Calculated properties

Within r²SCAN, YFe₆Zn₆ in Immm is found to have a net magnetic moment of 0.00 μB per atom. Within r²SCAN+rVV10, C12H8Ag2FeN8 in C2/c is found to have a net magnetic moment of 0.00 μB per atom. Within r²SCAN, LaCoZnGa2 in P4/mmm is found to have a net magnetic moment of 0.00 μB per atom. La₂Au in Cmc2₁ was studied in r²SCAN, where its net magnetic moment equals 0.00 μB per atom. ThPu₂O₆ in P3̄m1 was studied in r²SCAN+U, where its net magnetic moment equals 0.00 μB per atom. CaPuO4 in R-3m was studied in r²SCAN, where its net magnetic moment equals 0.33 μB per atom. CaMg₆Zr in P4/mmm was studied in r²SCAN, where its net magnetic moment equals 0.00 μB per atom. Within r²SCAN+rVV10, GdYO₂Br₂ in P4mm is found to have a net magnetic moment of 0.00 μB per atom. Within r²SCAN, CrAl₁₄ in P4₂/mnm is found to have a net magnetic moment of 0.00 μB per atom. Sc₂Co₂Sn in Immm was studied in r²SCAN, where its net magnetic moment equals 0.22 μB per atom. Within r²SCAN+rVV10, RbNpCl₄ in C2/c is found to have a net magnetic moment of 0.67 μB per atom. Y₃Ga₂Al in Pnma was studied in r²SCAN, where its net magnetic moment equals 0.09 μB per atom. Within r²SCAN+U, CrP4O11 in P21/c is found to have a net magnetic moment of 0.25 μB per atom. Within r²SCAN+rVV10, RbZrP₂Se₇ in C2 is found to have a net magnetic moment of 0.00 μB per atom. PaTe₂At₂ in C2/m was studied in r²SCAN+rVV10, where its net magnetic moment equals 0.00 μB per atom. Within r²SCAN, Mo₅Mn₅Si₆ in Amm2 is found to have a net magnetic moment of 0.82 μB per atom.